First-principles data

Within r2SCAN+U, orthorhombic rubidium hexafluorocobaltate(III) (Rb$_{3}$CoF$_{6}$) (Immm) is found to have a calculated density of 3.85 g/cm³.